Calculated properties

According to PBEsol on r2SCAN geometries, Ti-for-Pd substitution in amorphous Pd80Si20 (mean across local environments, one per site) (remark: the same calculation in r2SCAN missed its lab check; a learned potential made the glass; sites were chosen for an easy hop of the host's atom) has an activation energy of the vacancy hop relative to that of Pd itself (difference in barriers minus vacancy binding) of 0.25 eV.